## TlCs₂Cl₃ [Immm], -1.5% biaxial strain parallel to (001)
HSE06 results
average volume per atom: 39.7 Å3/atom

## InCa₃O [Pm3̄m]
LDA results
average volume per atom: 21.4 Å3/atom

## Ir₂LaB₂N [I4/mmm], -0.8% uniaxial strain parallel to [001]
HSE06 results
average volume per atom: 12.6 Å3/atom

## SnSc [Cmcm]
PET-OMAD-S (machine-learned potential) results
average volume per atom: 22.9 Å3/atom

## TaNa₂FrO₄ [I4̄2m]
HISS results
average volume per atom: 18.5 Å3/atom

## AgRuMo [I4mm]
LDA results
average volume per atom: 14.9 Å3/atom

## GaIn₂BP₃Sb [Amm2]
r²SCAN+SOC results
average volume per atom: 22.3 Å3/atom

## AuTiZr₂ [P4₂/mmc]
EAM (force field) results
average volume per atom: 21.4 Å3/atom